Calculated properties

With r²SCAN+rVV10, we obtain for non-crystalline Ge–Sb–Se (19 at.% Ge, 27 at.% Sb and 54 at.% Se) (remark: a learned potential made the glass) an ion-clamped dielectric constant of 11.2 and a relative permittivity ε_r (static) of 25.2.
Calculations on amorphous Si30Ge19S37Te14 with r²SCAN+rVV10 (remark: a learned potential made the glass) yield an ion-clamped dielectric constant of 7.46 and a relative permittivity ε_r (static) of 10.5.
With r²SCAN+rVV10, we obtain for non-crystalline AlTiZrOx (Al:Ti:Zr = 59:29:12) (remark: a learned potential made the glass) an ion-clamped dielectric constant of 3.87 and a relative permittivity ε_r (static) of 15.7.
Calculations on non-crystalline Ge–Sb–Te–S (19 at.% Ge, 36 at.% Sb, 28 at.% Te and 17 at.% S) with r²SCAN+rVV10 (remark: a learned potential made the glass) yield an ion-clamped dielectric constant of 17.7 and a relative permittivity ε_r (static) of 36.2.
With r²SCAN+rVV10, we obtain for non-crystalline Ge–Se–S (31 at.% Ge, 19 at.% Se and 50 at.% S) (remark: a learned potential made the glass) an ion-clamped dielectric constant of 4.64 and a relative permittivity ε_r (static) of 6.32.
Calculations on non-crystalline TiAlOx (Ti:Al = 60:40) with r²SCAN+rVV10 (remark: a learned potential made the glass) yield an ion-clamped dielectric constant of 4.47 and a relative permittivity ε_r (static) of 19.6.
Calculations on amorphous Al54La46 oxynitride with 5% N with r²SCAN+rVV10 (remark: a learned potential made the glass) yield an ion-clamped dielectric constant of 3.55 and a relative permittivity ε_r (static) of 16.3.
With r²SCAN+rVV10, we obtain for non-crystalline HfYSiOx (Hf:Y:Si = 63:27:10) (remark: a learned potential made the glass) an ion-clamped dielectric constant of 4.06 and a relative permittivity ε_r (static) of 18.4.
With r²SCAN+rVV10, we obtain for amorphous Hf57Ta37Zr6 oxide (remark: a learned potential made the glass) an ion-clamped dielectric constant of 4.35 and a relative permittivity ε_r (static) of 20.9.
With r²SCAN+rVV10, we obtain for non-crystalline titanium hafnium oxide (Ti0.85Hf0.15O2) (remark: a learned potential made the glass) an ion-clamped dielectric constant of 5.39 and a relative permittivity ε_r (static) of 29.2.
Calculations on non-crystalline ZnGeInOx (Zn:Ge:In = 68:19:13) with r²SCAN+rVV10 (remark: a learned potential made the glass) yield an ion-clamped dielectric constant of 3.98 and a relative permittivity ε_r (static) of 12.7.
Calculations on non-crystalline Ge–As–Te (33 at.% Ge, 17 at.% As and 50 at.% Te) with r²SCAN+rVV10 (remark: a learned potential made the glass) yield an ion-clamped dielectric constant of 15.9 and a relative permittivity ε_r (static) of 31.8.